Computed values

When O-precovered Ir(111) (9.7 O per nm²) with adsorbed CH3OH (A = 1.03 nm²) is calculated with rev-vdW-DF2 (remark: the layer rearranges into a higher form than its reference, and a lower one may exist; the search may have missed a lower arrangement of the layer), the net charge of the adsorbed species by Bader analysis is 0.15 e, the Δφ on adsorption is -0.96 eV and the top harmonic vibrational frequency of the adsorbed species is 3484 cm^-1. We ran rev-vdW-DF2 on BH2 adsorbed on Mo(110) precovered with 6.2 I per nm² (1.12 nm² cell) and found that its net charge of the adsorbed species by Bader analysis is -0.60 e, its Δφ on adsorption is 0.02 eV and its top harmonic vibrational frequency of the adsorbed species is 2530 cm^-1. When Rh(EtCp)(CO)2 adsorbed on Rh(111) precovered with 1.3 (EtCp) per nm² (A = 1.57 nm²) is calculated with rev-vdW-DF2, the net charge of the adsorbed species by Bader analysis is -0.31 e, the Δφ on adsorption is -0.13 eV and the top harmonic vibrational frequency of the adsorbed species is 3148 cm^-1. We ran r²SCAN+rVV10 on HNMe2 adsorbed on bare anatase TiO2(001) (0.78 intact molecules per nm²) (remark: the real surface's reconstruction is left out; the surface is metastable, as it has a lower form; a bond of the surface opens) and found that its net charge of the adsorbed species by Bader partitioning is 0.14 e and its adsorbate-induced shift of the vacuum level is -0.22 eV.